DFT results

compound, space group, case, theory, result
AgAs3Si2, Cc, -, DFT (PBEsol), bulk modulus 72 GPa
Mg5Pt2 (001), C2/c, 7.5 Å thick, mTASK, calculated band gap 0.00 eV
MoSe4V, Pmma, -, PBEsol+DMFT, largest lasting moment of a d shell in the paramagnet 0.379 μB; largest instantaneous moment of a d shell 1.844 μB; mass enhancement of the quasiparticles 1.301
Nb2TaW8 (001), C2/m, 6.9 Å thick, PET-OMat-S (machine-learned potential), surface energy 3.25 J/m²